{"compound": "gaseous SiCl2(NiPr2)", "system": "name: dichloro(diisopropylamido)silicon", "method": "binary-encounter-Bethe (BEB) theory on G0W0 levels//ωB97X-D3(BJ)", "remark": "not checked against measurements", "electron ionization (EI) cross-section peak energy [eV]": 70}
{"compound": "hafnon (HfSiO4)", "system": "vacancy-phosphorus pair (V_Si–P_Si), charge 0, C1 symmetry, local vibrational mode: the highest of 2, mainly a stretch of O-O", "method": "PBEsol at r2SCAN's lattice", "remark": "its lab check passed, but had no case like this; may lie within the host's longitudinal optical band", "harmonic frequency ω [cm-1]": 1156}